Computed values

[r2SCAN+SOC] Al₉AgMoW [P312]: volume per atom = 15.4 Å³ per atom
[PET-OMat-S (machine-learned potential)] Cu₄MgTe₂Se₃ [P1]: volume per atom = 23.8 Å³ per atom
[HSE06] ScNb2Al [P4/mmm]: enthalpy of formation = -0.17 eV/atom
[PET-OMAD-S (machine-learned potential)] Ga₃AlIn₂P₆ [P1]: volume per atom = 21.8 Å³ per atom
[HSE06] MgSc2CSn [P4/mmm]: mean density of states in a window of roughly ±0.2 eV centred on E_F = 0.079 states/eV per atom, Voigt–Reuss–Hill shear modulus = 86.07 GPa, polycrystalline Young's modulus (Hill) = 200.5 GPa, elastic stiffness coefficient c11 = 227.1 GPa, elastic stiffness coefficient c12 = 39.67 GPa, elastic stiffness coefficient c13 = 44.63 GPa
[r2SCAN] CsNa2RhCl6 [R-3], at 8 GPa (remark: without LO-TO splitting): ω_max(Γ) = 357 cm-1
[PBEsol] GaCoNi₂ [F4̄3m]: mean density of states in a window of roughly ±0.2 eV centred on E_F = 1.455 states/eV per atom, mean Fermi velocity ⟨v_F⟩ = 1.708 10⁵ m/s, spin polarization around the Fermi energy = -64.37 %, largest local spin magnetic moment μ_spin = 1.153 μB
[r2SCAN] VTiGe₂Si₂ [C2], using the TiNbGe₂Si₂ cell parameters: average nearest-neighbor distance = 2.588 angstrom, ⟨d⟩ from the V site to its 14 NNs = 2.899 angstrom